Computed values

PBEsol predicts that CdSn2As2 (R-3m) has a D(E) averaged from about 0.4 eV below to about 0.4 eV above E$_{F}$ of 0.296 states/eV per atom.
r2SCAN+rVV10+SOC gives a Ca atom occupying an Ir lattice site in CuAu-type IrNb (1 in every 16 substituted) a D(E) averaged from about 0.4 eV below to about 0.4 eV above E$_{F}$ of 0.728 states/eV per atom.
LDA predicts that monoclinic Ga$_{2}$Nb$_{3}$Ta$_{3}$N$_{2}$ (Cm) has a D(E) averaged from about 0.4 eV below to about 0.4 eV above E$_{F}$ of 0.443 states/eV per atom.
TM gives tetragonal In$_{5}$N$_{2}$P$_{2}$Sb (I$\bar{4}$m2) a D(E) averaged from about 0.4 eV below to about 0.4 eV above E$_{F}$ of 0.205 states/eV per atom.
PBEsol gives a neutral vacant Ge site (site 4 of 6) in rhombohedral SnGe$_{3}$ (R3m) (32-atom supercell) a D(E) averaged from about 0.4 eV below to about 0.4 eV above E$_{F}$ of 0.226 states/eV per atom.
HSE06 gives a neutral vacant Rh site (site 3 of 3) in orthorhombic NiRh$_{5}$Ta$_{2}$ (Pbam) (32-atom supercell) a D(E) averaged from about 0.4 eV below to about 0.4 eV above E$_{F}$ of 0.451 states/eV per atom.
MS-PBEl gives a neutral S-on-Se antisite (site 5 of 5) in Nb2W2S3Se5 (Pm) (24-atom cell) a D(E) averaged from about 0.4 eV below to about 0.4 eV above E$_{F}$ of 0.416 states/eV per atom.
r2SCAN+SOC predicts that LuPdSn (P31m) has a D(E) averaged from about 0.4 eV below to about 0.4 eV above E$_{F}$ of 0.364 states/eV per atom.
optB88-vdW predicts that a Pt atom occupying a Ru lattice site (site 1 of 2) in tetragonal Ru$_{4}$Zr$_{5}$Hf (P4/mmm) (Pt doping level: 12.5%) has a D(E) averaged from about 0.4 eV below to about 0.4 eV above E$_{F}$ of 0.667 states/eV per atom.
r2SCAN predicts that neutral W on the Mo site (next to 8 W) in tetragonal Mo$_{5}$W$_{2}$ (I4/mmm) (35-atom supercell) has a D(E) averaged from about 0.4 eV below to about 0.4 eV above E$_{F}$ of 0.540 states/eV per atom.
optB88-vdW gives neutral Li on the Mo site in layered MoLiO$_{2}$ (R$\bar{3}$m) (28-atom supercell) a D(E) averaged from about 0.4 eV below to about 0.4 eV above E$_{F}$ of 0.215 states/eV per atom.
PBEsol gives Au substituting for Pt in Pt2Cu2Al (R-3m) (1 in 14) a D(E) averaged from about 0.4 eV below to about 0.4 eV above E$_{F}$ of 0.562 states/eV per atom.
HISS predicts that a C atom occupying a N lattice site in monoclinic InZr$_{2}$N (P2$_{1}$/m) (1 in every 8 substituted) has a D(E) averaged from about 0.4 eV below to about 0.4 eV above E$_{F}$ of 0.406 states/eV per atom.
N12 gives Fe substituting for Co in PuCo2 (Fd-3m) (1 in 16) (remark: doubtful) a D(E) averaged from about 0.4 eV below to about 0.4 eV above E$_{F}$ of 2.339 states/eV per atom, a spin polarization ratio near the Fermi energy of 72.22 %, a net spin magnetic moment per cell of 27.48 Bohr magnetons and a largest local magnetic moment (spin contribution) of 4.972 Bohr magnetons.
r2SCAN+rVV10 predicts that Ga substituting for Cd (next to 1 Se and 5 Te) in Cd2SeTe (P4/nmm) (12.5% Ga) has a D(E) averaged from about 0.4 eV below to about 0.4 eV above E$_{F}$ of 0.164 states/eV per atom.
r2SCAN+SOC predicts that a neutral Cd-on-Te antisite (next to 4 Cd and 2 Mg) in MgCdTe2 (C2/m) (48-atom cell) has a D(E) averaged from about 0.4 eV below to about 0.4 eV above E$_{F}$ of 0.104 states/eV per atom.
PBEsol predicts that neutral Fe on the Mn site (next to 4 Fe and 4 Mn) in cubic SnFeMn$_{2}$ (F$\bar{4}$3m) (32-atom supercell) (remark: doubtful) has a D(E) averaged from about 0.4 eV below to about 0.4 eV above E$_{F}$ of 0.808 states/eV per atom, a spin polarization ratio near the Fermi energy of 43.01 %, a net spin magnetic moment per cell of 17.11 Bohr magnetons and a largest local magnetic moment (spin contribution) of 2.816 Bohr magnetons.
PBEsol predicts that Mo substituting for Fe in Mn3Fe2Ge3 (P63/mcm) (1 in 8) has a D(E) averaged from about 0.4 eV below to about 0.4 eV above E$_{F}$ of 0.767 states/eV per atom, a spin polarization ratio near the Fermi energy of -41.24 %, a net spin magnetic moment per cell of 46.98 Bohr magnetons and a largest local magnetic moment (spin contribution) of 2.984 Bohr magnetons.
HSEsol predicts that monoclinic Co$_{2}$CuGe$_{2}$ (P2/c) has a D(E) averaged from about 0.4 eV below to about 0.4 eV above E$_{F}$ of 0.219 states/eV per atom, a spin polarization ratio near the Fermi energy of 17.89 % and a largest local magnetic moment (spin contribution) of 1.563 Bohr magnetons.
r2SCAN+rVV10 predicts that Pt substituting for Pd (next to 2 Pd, 6 Ru and 4 Ta) in Ta2Ru3Pd3 (Pmmm) (1 in 12) has a D(E) averaged from about 0.4 eV below to about 0.4 eV above E$_{F}$ of 0.649 states/eV per atom.
vdW-DF-cx predicts that tetragonal Ag$_{4}$CaSr$_{3}$ (P4/mmm) has a D(E) averaged from about 0.4 eV below to about 0.4 eV above E$_{F}$ of 0.692 states/eV per atom.
r2SCAN+rVV10 gives neutral Bi on the Fe site in tetragonal BiFeO$_{4}$ (I4$_{1}$md) (36-atom supercell) (remark: doubtful: the cells may be in different spin or electronic states, so their differences needn't come from the stated change) a D(E) averaged from about 0.4 eV below to about 0.4 eV above E$_{F}$ of 0.183 states/eV per atom, a spin polarization ratio near the Fermi energy of -9.40 %, a net spin magnetic moment per cell of 15.89 Bohr magnetons and a largest local magnetic moment (spin contribution) of 3.817 Bohr magnetons.
HSE06 gives a neutral vacant Pt site in rhombohedral GaPt$_{6}$Ba$_{2}$As (R$\bar{3}$m) (30-atom supercell) a D(E) averaged from about 0.4 eV below to about 0.4 eV above E$_{F}$ of 0.258 states/eV per atom.
PBEsol gives neutral Mo on the Zr site (site 2 of 2) in triclinic Mo$_{2}$TiZr$_{3}$N$_{6}$ (P$\bar{1}$) (36-atom supercell) a D(E) averaged from about 0.4 eV below to about 0.4 eV above E$_{F}$ of 0.419 states/eV per atom.